{"formula": "half-Heusler YPdSb", "xc": "SevenNet-l3i5+D3(BJ) (machine-learned potential)", "Hill shear modulus [GPa]": 34.80, "Young's modulus E in the Hill approximation [GPa]": 92.75, "elastic stiffness c11 [GPa]": 138.8, "elastic stiffness c12 [GPa]": 69.00, "elastic stiffness c44 [GPa]": 34.73, "Poisson's ratio (Hill)": 0.333}
{"formula": "Mn4P", "sg": "Pm-3m", "xc": "PET-OMat-S (machine-learned potential)", "remark": "not the ground state", "Hill shear modulus [GPa]": 17.37, "Young's modulus E in the Hill approximation [GPa]": 46.96, "elastic stiffness c11 [GPa]": 159.0, "elastic stiffness c12 [GPa]": -0.32, "elastic stiffness c44 [GPa]": 1.28, "Poisson's ratio (Hill)": 0.352}
{"formula": "SrGdCu10", "sg": "P6/mmm", "xc": "SevenNet-0 (machine-learned potential)", "Hill shear modulus [GPa]": 32.91, "Young's modulus E in the Hill approximation [GPa]": 88.63, "elastic stiffness c11 [GPa]": 130.8, "elastic stiffness c12 [GPa]": 73.77, "elastic stiffness c13 [GPa]": 74.66, "elastic stiffness c33 [GPa]": 165.4}
{"formula": "W2AuAl5", "sg": "P4/mmm", "xc": "PET-OMAD-S (machine-learned potential)", "Hill shear modulus [GPa]": 75.99, "Young's modulus E in the Hill approximation [GPa]": 196.7, "elastic stiffness c11 [GPa]": 233.2, "elastic stiffness c12 [GPa]": 173.9, "elastic stiffness c13 [GPa]": 85.86, "elastic stiffness c33 [GPa]": 277.9}
{"formula": "wurtzite CdSe", "xc": "MACE-MPA-0+D3(BJ) (machine-learned potential)", "Hill shear modulus [GPa]": 11.58, "Young's modulus E in the Hill approximation [GPa]": 31.96, "elastic stiffness c11 [GPa]": 59.67, "elastic stiffness c12 [GPa]": 39.04, "elastic stiffness c13 [GPa]": 31.31, "elastic stiffness c33 [GPa]": 75.14, "expt.": "shear modulus = 15.3 GPa, Young's modulus = 50 GPa, C11 = 74.9 GPa (single crystal, 298 K), C12 = 45.2 GPa (hexagonal, single crystal, constant electric field), C13 = 39.3 GPa (hexagonal, point group 6mm, single crystal), C33 = 84.3 GPa (hexagonal, single crystal, 298 K)"}
{"formula": "ordered AcZn0.5Hg0.5", "sg": "Fm-3m", "xc": "PET-OMat-S (machine-learned potential)", "Hill shear modulus [GPa]": 14.85, "Young's modulus E in the Hill approximation [GPa]": 39.70, "elastic stiffness c11 [GPa]": 51.47, "elastic stiffness c12 [GPa]": 35.23, "elastic stiffness c44 [GPa]": 22.22, "Poisson's ratio (Hill)": 0.337}
{"formula": "ordered GaP0.5As0.25Sb0.25", "sg": "P-42m", "xc": "MACE-MPA-0+D3(BJ) (machine-learned potential)", "Hill shear modulus [GPa]": 38.35, "Young's modulus E in the Hill approximation [GPa]": 98.11, "elastic stiffness c11 [GPa]": 107.4, "elastic stiffness c12 [GPa]": 55.48, "elastic stiffness c13 [GPa]": 57.04, "elastic stiffness c33 [GPa]": 112.2}
{"formula": "Mn2PtPd", "sg": "Pmmm", "xc": "SevenNet-0 (machine-learned potential)", "remark": "not the ground state", "Hill shear modulus [GPa]": 38.51, "Young's modulus E in the Hill approximation [GPa]": 107.4, "Poisson's ratio (Hill)": 0.394, "longitudinal sound velocity v_l (polycrystalline) [km/s]": 4.432, "v_t (polycrystal) [km/s]": 1.853, "Debye temperature from elastic constants [K]": 251.8}
{"formula": "Ca3PbS", "sg": "Pm-3m", "case": "at a pressure of 1 GPa", "xc": "RPBE+D3", "remark": "doubtful: differences from other cells or methods may come from unequal k-meshes, smearings or other settings", "Hill shear modulus [GPa]": 27.65, "Young's modulus E in the Hill approximation [GPa]": 66.96, "elastic stiffness c11 [GPa]": 93.12, "elastic stiffness c12 [GPa]": 11.39, "elastic stiffness c44 [GPa]": 21.18, "Poisson's ratio (Hill)": 0.211}
{"formula": "Pt2NBr", "sg": "P-4m2", "xc": "MACE-MPA-0 (machine-learned potential)", "remark": "doubtful: it relaxed to a cell whose proportions differ from the given one's by over 8%", "Hill shear modulus [GPa]": 15.13, "Young's modulus E in the Hill approximation [GPa]": 42.65, "elastic stiffness c11 [GPa]": 104.9, "elastic stiffness c12 [GPa]": 35.70, "elastic stiffness c13 [GPa]": 89.92, "elastic stiffness c33 [GPa]": 185.8}
{"formula": "HfGeSi2O8", "sg": "Pmmm", "xc": "SevenNet-0 (machine-learned potential)", "Hill shear modulus [GPa]": 126.7, "Young's modulus E in the Hill approximation [GPa]": 323.9, "Poisson's ratio (Hill)": 0.278, "longitudinal sound velocity v_l (polycrystalline) [km/s]": 8.134, "v_t (polycrystal) [km/s]": 4.508, "Debye temperature from elastic constants [K]": 702.0}
{"formula": "ordered Mg0.25Cd0.75", "sg": "P-6m2", "xc": "PET-OMat-S (machine-learned potential)", "Hill shear modulus [GPa]": 7.31, "Young's modulus E in the Hill approximation [GPa]": 20.61, "elastic stiffness c11 [GPa]": 46.22, "elastic stiffness c12 [GPa]": 29.20, "elastic stiffness c13 [GPa]": 36.13, "elastic stiffness c33 [GPa]": 49.19, "expt.": "Mg0.25Cd0.75 (P63/mmc): shear modulus = 11 GPa (Voigt average from measured stiffnesses)"}
{"formula": "Fe2CoNi3B6", "sg": "Amm2", "xc": "SevenNet-l3i5 (machine-learned potential)", "Hill shear modulus [GPa]": 81.31, "Young's modulus E in the Hill approximation [GPa]": 220.4, "Poisson's ratio (Hill)": 0.355, "longitudinal sound velocity v_l (polycrystalline) [km/s]": 7.171, "v_t (polycrystal) [km/s]": 3.398, "Debye temperature from elastic constants [K]": 567.1}
{"formula": "Ta6AlSiC4", "sg": "P-6m2", "xc": "PET-OMat-S (machine-learned potential)", "Hill shear modulus [GPa]": 137.5, "Young's modulus E in the Hill approximation [GPa]": 344.5, "elastic stiffness c11 [GPa]": 385.3, "elastic stiffness c12 [GPa]": 135.7, "elastic stiffness c13 [GPa]": 166.7, "elastic stiffness c33 [GPa]": 381.6}
{"formula": "wurtzite Si0.5Ge0.5", "sg": "P63mc", "xc": "GFN1-xTB (tight binding)", "Hill shear modulus [GPa]": 37.86, "Young's modulus E in the Hill approximation [GPa]": 97.34, "ΔE (vs. Pmma phase) [meV/atom]": 31.34}
{"formula": "cubic KMnF3", "xc": "DFT-PBE", "Hill shear modulus [GPa]": 26.84, "Young's modulus E in the Hill approximation [GPa]": 70.42, "largest atomic spin magnetic moment [μB]": 4.138, "Poisson's ratio (Hill)": 0.312, "longitudinal sound velocity v_l (polycrystalline) [km/s]": 5.452, "v_t (polycrystal) [km/s]": 2.850, "expt.": "shear modulus = 30.96 GPa (cubic perovskite, 298 K, Hill average of single-crystal elastic constants, ultrasonic pulse), ordered moment = 5 μB (perovskite, for Mn), Poisson's ratio = 0.294 (cubic perovskite, 298 K, Hill average of single-crystal elastic constants, ultrasonic pulse), longitudinal speed of sound = 5.581 km/s (cubic perovskite, 298 K, Hill average of single-crystal elastic constants, ultrasonic pulse), transverse speed of sound = 3.08 km/s (perovskite structure, polycrystal)"}